First-principles data

We ran DD-r²SCAN + one-dimensional multiphonon theory with HSE06 coupling on Sn on In's site next to W on In's site in InGaZnO4 in P2/m (with its cations ordered, on the In site with 6 O neighbours at a mean 2.19 Å and the In site with 6 O neighbours at a mean 2.19 Å, net spin 1 μB at charge +3 and 2 μB at charge +2, in a metastable form at charge +3) (remark: the pair isn't bound at some charges; from an extrapolated curve; such values missed their lab check badly, and real capture can be far faster) and found that its direct NMP electron capture cross section, 300 K, charge state +3 is 2.4e-14 cm².
When the C$_{Al}$–V$_{O}$ center in α-aluminium oxide (net spin moment: 0 μB for charge +1, 1 μB for charge 0, metastable defect configuration for charge +1) is calculated with r²SCAN + one-dimensional multiphonon theory with HSE06 coupling (remark: it has rearranged away from the named sites; one charge is never the lowest (negative U); such values missed their lab check badly, and real capture can be far faster), the σ$_p$(T = 300 K) for direct multiphonon capture of a hole at a defect of charge 0 is 6.1e-18 cm².
When vanadium at the Zr position in monoclinic zirconium oxide in P2$_1$/c (total magnetization (μB): 0 for q = +1, 1 for q = 0) is calculated with HSE06 + one-dimensional multiphonon theory (remark: the host also self-traps holes; depends on where the coupling is taken; such values missed their lab check badly, and real capture can be far faster), the σ$_p$(T = 300 K) for direct multiphonon capture of a hole at a defect of charge 0 is 1.1e-16 cm², the σ$_p$(T = 150 K) for direct multiphonon capture of a hole at a defect of charge 0 is 7.7e-17 cm², the σ$_p$(T = 450 K) for direct multiphonon capture of a hole at a defect of charge 0 is 1.8e-16 cm², the C$_p$ (300 K, direct multiphonon capture, defect charge q = 0 before capture) is 7.1e-10 cm³/s and the local Arrhenius activation energy of the cross-section for capturing a hole at charge 0, near 300 K is 0.03 eV.
We ran HISS + one-dimensional multiphonon theory with HSE06 coupling on Ru$_{Zn}$ in zincite (zinc(II) oxide) (net spin moment: 4 μB for charge +2, 5 μB for charge +1, metastable defect configuration for charge +2) (remark: a lower electronic state was found; one vibration describes it poorly; other routes probably dominate; near or past the s-wave limit, so it only shows fast capture; such values missed their lab check badly, and real capture can be far faster) and found that its direct NMP electron capture cross section, 300 K, charge state +2 is 1.7e-13 cm².